We ran r²SCAN with independent particles and HSE06's gap, at 450 nm on rhombohedral SrHg₃Ti₄O₁₂ in No. 148 (gap: HSE06, wavelength: 450, thickness: 500) and found that its refractive index at 450 nm, if that lies below the direct gap is 2.66 and its birefringence at 450 nm, if that lies below the direct gap is 0.011.